Calculated properties

Crystal & Space group & Case & Functional & Remark & Result \\
\hline
Ti substituting for Cu at the Σ5 (310)[001] symmetric tilt grain boundary in fcc Cu & - & one Ti atom per 0.20 nm² of boundary, pulled along its normal at 0 K with the lateral lattice held, 40-site bicrystal 3.6 Å across at its narrowest with boundaries 12 Å apart & r²SCAN & not checked against measurements; usually a few % past an instability & ideal tensile strength (the highest normal stress) 20.3 GPa \\
bare Mo(110) & - & C atom (bonded to H and 2 C, and to Mo of the surface; one of 2 alike) of intact adsorbed CoCp2, coverage 0.89 per nm² & r2SCAN on r2SCAN+rVV10 geometries & partly dissociated, with a bond stretched by over 18% & Bader charge of C (ground state) -0.27 e; Bader charge of C (with the core hole, counting its charge) -1.15 e; adsorbate's gain of Bader electrons with the core hole (which overstates the charge transfer) 0.87; range of the initial-state C 1s shifts over the like atoms (highest less lowest) 0.10 eV \\
Q³ α-cristobalite SiO$_{2}$(101) surface (4.9 SiOH nm⁻²) & - & band of the bend of NH bonded to Mo and N (the lower in wavenumber of 2 such; one mode per cell) at the reacting site after the step O-MoCl4* + N2H4 → O-MoCl3(NHNH2)* + HCl (earlier: MoCl5 binds at O-H and loses Cl as HCl), supercell cross-section 1.6 nm² & r2SCAN+rVV10 & such values missed their lab check in r2SCAN+rVV10; the product may have lower forms & harmonic wavenumber 745 cm-1; harmonic wavenumber with D in place of H 585 cm-1 \\
gaseous RhFCl & - & name: chlorofluororhodium & binary-encounter-Bethe (BEB) theory on G0W0 levels//ωB97X-D3(BJ) & not checked against measurements & electron-impact ionization rate coefficient (Maxwellian electrons, kT = 2 eV) 1.7e-16 m³/s; electron-impact ionization rate coefficient (Maxwellian electrons, kT = 3 eV) 1.7e-15 m³/s; electron-impact ionization rate coefficient (Maxwellian electrons, kT = 5 eV) 1.2e-14 m³/s; electron-impact ionization rate coefficient (Maxwellian electrons, kT = 10 eV) 6.5e-14 m³/s \\
O adatom on Cp-covered Ir(211) (1.6 Cp nm⁻²) & - & cell cross-section 1.82 nm^2 & r2SCAN+rVV10//rev-vdW-DF2 & the same calculation in rev-vdW-DF2 missed its lab check on clean surfaces; the clean surface's cell may differ in width & change in adsorption energy from the clean surface (positive if weaker) 0.04 eV \\
reaction Ru(C6H6)(tmm)* → Ru(cyclo[CCHCHCHCHCH])(tmm)* + H* on Ru(0001) precovered with 7.5 CO per nm² & - & 1.59 nm² cell, tmm: trimethylenemethane & optB88-vdW//rev-vdW-DF2 & the same calculation in rev-vdW-DF2 missed its lab check on clean surfaces' barriers; any barrier to entering the layer is left out & energy of the transition state relative to the gas-phase reactant -0.81 eV \\
reaction SiH3CH3* → CH3* + SiH3* on Si-terminated C54-TiSi2(111) precovered with 10.3 CH3 per nm² & - & cell cross-section 1.36 nm^2 & harmonic transition-state theory on rev-vdW-DF2 & this method missed its lab check on clean surfaces' barriers; the surface itself rearranges; the layer rearranges into a lower form than its reference; the layer has a lower arrangement that the search missed; counts from the reactant's rearranged layer; may include a further rebuilding of the surface; the barrier may be too low, as DFT didn't follow the whole path & log10 of the forward rate constant in s⁻¹ (200 °C) -18.7; log10 of the forward rate constant in s⁻¹ (300 °C) -13.2; log10 of the forward rate constant in s⁻¹ (400 °C) -9.3 \\
ScAl & Pm-3m, no. 221 & vacancy-assisted molybdenum migration, starting from an Mo_Sc–V_Sc pair, whose minimum-energy arrangement puts Mo on the Al sublattice & r²SCAN & this method missed its lab check; the whole cell distorts, so it may depend on the cell's size & activation energy of diffusion at a fixed vacancy concentration 1.38 eV \\
amorphous multicomponent oxide with In, Ga and Zn cations in a mole ratio of 3:2:1 & - & O atom (bonded to 1 In, 1 Ga and 1 Zn at 1.79 to 2.06 Å), non-defective cell, melt-quench realization 6 & LAK on r2SCAN geometries & such values missed their lab check; a learned potential made the glass; the sign means little, as η is near 1 & quadrupole coupling C_Q of ¹⁷O -3.31 MHz \\
Al substituting for Hf at the (101) twin boundary in monoclinic HfO$_{2}$ & - & most stable site, charge -1, one solute atom per 0.82 nm² & r²SCAN & no finite-size charge correction & shortest Al-O distance from the solute 1.85 Å; Bader charge of the Al solute 2.59 e; Voronoi volume of the Al solute 8.4 Å³ \\
Pd2Si & P-62m & Al on Pd's site, the lowest of the inequivalent sites & r²SCAN & not checked against measurements & solution energy (against bulk Al and bulk Pd) 0.49 eV \\
dissociation of adsorbed HCO into adsorbed CO and H on the Si/Ti-terminated Ti$_{5}$Si$_{3}$(0001) surface & - & - & optB88-vdW//rev-vdW-DF2 & not checked against measurements; the program warned about an electronic state & reaction energy (each species adsorbed separately) -0.53 eV \\
gaseous Pt(OH)2 & - & name: dihydroxoplatinum & G0W0@ωB97X-D3(BJ)//ωB97X-D3(BJ) & not checked against measurements; a ground state's spin is unsure & binding energy of occupied level 13 (counted from the highest, with levels of like energy grouped) 14.8 eV; binding energy of occupied level 14 (counted from the highest, with levels of like energy grouped) 16.5 eV; binding energy of occupied level 15 (counted from the highest, with levels of like energy grouped) 18.4 eV; binding energy of occupied level 16 (counted from the highest, with levels of like energy grouped) 30.4 eV; binding energy of occupied level 17 (counted from the highest, with levels of like energy grouped) 31.1 eV \\
Si monovacancy near the SiO$_{2}$/Si(001) interface (model 3) & - & 0.5 Å inside the Si as measured from interface 1, site with 4 bonds to Si, E$_{F}$ = 0 (VBM of Si), relative to elemental Si & HSE & one site in one model; not checked against measurements & formation energy (charge -1) 2.55 eV \\
Zn$_{2}$SnO$_{4}$ (P$_{4122}$) with 12.5% of the Zn sites occupied by W (3.1×10²¹ cm⁻³) & - & ordered neutral dopants, site CN = 6 (O neighbors), undoped-host lattice (r2SCAN), site sym. 2, w/o SOC & HSE06 on r2SCAN geometries & not checked against measurements; the valence band edge is ill-defined & shift on doping of the fourth-lowest level into which the valence band edge splits (majority spin) 9.481 eV; spectral weight of the fourth-lowest level into which the valence band edge splits (majority spin) 7 % \\
m-ZrO$_{2}$ & - & germanium–vacancy defect pair (Ge$_\text{Zr}$–Vac$_\text{O}$), charge -1, spin 1/2, on the O site with 3 Zr at a mean 2.09 Å, about C1 symmetry, nucleus: O with 3 Zr at 2.07 to 2.16 Å, 2.93 Å from the atom with the most spin & HSE & - & net p spin on the atom (in its PAW sphere) 0.009 electrons \\